First-principles data

We ran PBEsol on HSE06 geometries on interstitial Pt in 4H-SiC in P63mc (4H polytype, charge +1, spin 1/2, about C1 symmetry, nucleus: C with 4 Si at 1.85 to 1.91 Å, 2.68 Å from the atom with the most spin) and found that its A_iso(¹³C) is 11.5 MHz, its axial component b of the carbon-13 hyperfine tensor (A∥ = a + 2b) is 2.18 MHz and its ∫(ρ↑ − ρ↓) dV over the atom's Voronoi cell is 0.019 electrons.
We ran PBEsol on HSE06 geometries on the Na_{C} defect in C in Fd-3m (charge -1, spin 1, about C2v symmetry, nucleus: C with 4 C at 1.52 to 1.54 Å, 3.65 Å from the atom with the most spin, mean of 6 alike) (remark: not a gapped ground state in this method) and found that its A_iso(¹³C) is 3.92 MHz, its axial component b of the carbon-13 hyperfine tensor (A∥ = a + 2b) is 0.68 MHz and its ∫(ρ↑ − ρ↓) dV over the atom's Voronoi cell is 0.009 electrons.